Calculated properties

* intermetallic CaNi2Ga (space group No. 194): WC density of states within about 0.4 eV of the Fermi level 0.630 states/eV per atom
* kingstonite (Rh3S4): mTASK density of states within about 0.4 eV of the Fermi level 0.221 states/eV per atom